{"formula": "Ni3RuAl4", "sg": "Im-3m", "xc": "DFT (PBEsol)", "crystallographic density Dx [g cm⁻³]": 6.589, "avg. NN distance rNN [Å]": 2.507, "a [Å]": 5.790, "Ru–neighbour distance averaged over the 8 closest atoms [Å]": 2.507, "Ni–neighbour distance averaged over the 8 closest atoms [Å]": 2.507}
{"formula": "Sb2MnFeO6", "sg": "R3", "xc": "DFT (PBEsol)", "remark": "not the ground state", "crystallographic density Dx [g cm⁻³]": 6.286, "avg. NN distance rNN [Å]": 1.970, "a [Å]": 5.481, "lattice constant c [Å]": 13.72, "Sb–neighbour distance averaged over the 6 closest atoms [Å]": 2.360}
{"formula": "ordered LaBr0.5Cl2.5", "sg": "Pm", "xc": "DFT (PBEsol)", "crystallographic density Dx [g cm⁻³]": 4.185, "avg. NN distance rNN [Å]": 2.928, "a [Å]": 7.407, "b [Å]": 4.336, "lattice constant c [Å]": 7.536, "β (conventional cell) [°]": 118.7}
{"formula": "MgCdB4H16", "sg": "Cmm2", "xc": "r2SCAN meta-GGA", "crystallographic density Dx [g cm⁻³]": 1.654, "avg. NN distance rNN [Å]": 1.292, "a [Å]": 8.260, "b [Å]": 8.381, "lattice constant c [Å]": 5.686, "Mg–neighbour distance averaged over the 12 closest atoms [Å]": 2.219}